Calculated properties

| Formula | Space group | Functional | Mean electron effective mass [m_e] |
|---|---|---|---|
| rhombohedral ordered Cd0.8Hg0.2S | R3m | TASK | 0.19 |
| monoclinic Zn2HgSe2Te | Cm | hybrid DFT (HSE06) | 0.06 |